DFT results

- Zr2TiPd4Sb4 (I-42m): r²SCAN rms vibrational amplitude of zirconium along a single axis at T = 0 K 0.035 Å, rms vibrational amplitude of titanium along a single axis at T = 0 K 0.043 Å, rms vibrational amplitude of palladium along a single axis at T = 0 K 0.036 Å, rms vibrational amplitude of antimony along a single axis at T = 0 K 0.035 Å
- strontium gallium silicide SrGaSi (P-6m2, hexagonal): r²SCAN superconducting gap Δ 2.1 meV, relative width of the superconducting gap distribution 21 %, London length λL 100 nm, coherence length 14 nm, electronic specific heat coefficient γ including electron-phonon enhancement 11 mJ/(K² mol of formula units), DOS at EF summed over both spin channels 0.33 per eV per atom
- TaIrSi (Pnma), holes: r2SCAN+SOC (remark: The undoped crystal's own electrons and holes change the coefficient by 10 μV/K or more up to 10²¹ per cm³ at 300 K, up to 10²¹ at 600 K and up to 10²¹ at 900 K, and the second set's often at heavier doping and lower temperature too. Those values, of which some even have their sign reversed, hang on the overlap, and on giving electrons and holes the same relaxation time. HSE06 gives these bands no gap) thermoelectric power (TEP) at 300 K with doping of 1e+18 per cubic centimetre 0 μV K⁻¹, thermoelectric power (TEP) at 300 K with doping of 1e+19 per cubic centimetre 0 μV K⁻¹, thermoelectric power (TEP) at 300 K with doping of 1e+20 per cubic centimetre 0 μV K⁻¹, thermoelectric power (TEP) at 300 K with doping of 1e+21 per cubic centimetre 1 μV K⁻¹
- B1 InN, electrons in the conduction band: r2SCAN+SOC (remark: The undoped crystal's own electrons and holes change the coefficient by 10 μV/K or more up to 10¹⁸ per cm³ at 600 K and up to 10¹⁹ at 900 K, and the second set's often at heavier doping and lower temperature too. Those values hang on the gap, and on giving electrons and holes the same relaxation time. r2SCAN usually makes a gap too narrow. HSE06 gives these bands a gap of 0.96 eV) thermoelectric power (TEP) at 300 K with doping of 1e+18 per cubic centimetre -194 μV K⁻¹, thermoelectric power (TEP) at 300 K with doping of 1e+19 per cubic centimetre -62 μV K⁻¹
- Tb2Ti2O5S2 (I4/mmm, tetragonal): r²SCAN mean energy of the longitudinal polar phonons 69 meV
- Ru2CrGe (Fm-3m): r²SCAN rms vibrational amplitude of ruthenium along a single axis at T = 0 K 0.031 Å, rms vibrational amplitude of chromium along a single axis at T = 0 K 0.037 Å, rms vibrational amplitude of germanium along a single axis at T = 0 K 0.036 Å
- Rb4CdV5O15Cl (P4): r²SCAN longitudinal e_max 0.54 C/m2, maximum longitudinal piezoelectric strain constant 26.1 pC/N, largest shear piezoelectric strain coefficient 23.2 pC/N, magnitude of the piezoelectric charge constant under hydrostatic pressure 17.1 pC/N, maximum longitudinal g coefficient 352 mV m/N, maximum k_t² 14.2 %
- PON (I2_12_12_1, orthorhombic), hole carriers: HSE06+SOC thermoelectric power (TEP) at 600 K with doping of 1e+18 per cubic centimetre 683 μV K⁻¹, thermoelectric power (TEP) at 600 K with doping of 1e+19 per cubic centimetre 485 μV K⁻¹, thermoelectric power (TEP) at 600 K with doping of 1e+20 per cubic centimetre 290 μV K⁻¹, thermoelectric power (TEP) at 600 K with doping of 1e+21 per cubic centimetre 123 μV K⁻¹